First-principles data

r2SCAN-D4//ωB97X-D3(BJ) run on the gas-phase ion-pair formation e⁻ + ScCl2(NMe2) → ScCl(NMe2)⁺ + Cl⁻ + e⁻ (remark: not checked against measurements) finished: 0 K thermochemical threshold energy = 7.75 eV
r2SCAN+rVV10 run on monoclinic P21/c HfO₂ with 6.25% cation-site Li doping and 4.69% of O sites vacant for charge compensation, fully relaxed, single Hf₃₀Li₂O₆₁ SQS finished: mean Born charge of lithium = 1.15 e, mean Born charge of hafnium = 5.03 e, mean Born charge of oxygen = -2.51 e
r2SCAN meta-GGA run on indium gallium oxide (amorphous, 1 In per 2 Ga), Ga atom (bonded to 5 O; 3.73 Å from the defect) at interstitial H (charge -1; as a hydroxyl; nearest metals Ga at 2.3 Å, In at 2.5 Å, In at 2.5 Å, In at 2.8 Å and Ga at 3.1 Å) (remark: not checked against measurements; a learned potential made the glass; metals trap two of the electrons, and in HSE06 such forms are almost never as stable as charge +1; includes a lasting rearrangement of the glass; without the cell's charged background, about 0.2 eV higher per unit of positive charge; with the core hole its sign may differ) finished: initial-state Ga 1s core-level shift (CLS) from the mean Ga binding energy in the defect-free film = -0.13 eV, initial-state Ga 1s core-level binding energy shift relative to the same atom in the defect-free structure = 0.07 eV
TASK run on V_O + H near the interface of a-HfO₂ on a-SiO₂, in the amorphous SiO₂, 5.5 Å away from interface 1 (remark: one site in one model; a metastable level in HSE06; the same calculation in HSE06 missed its lab check) finished: thermodynamic charge-state transition energy (+1/0) measured from the valence band top of amorphous HfO₂ = 4.32 eV